Calculated properties

- SiGeO4 (space group I-4): DFT (PBEsol) bulk modulus 27 GPa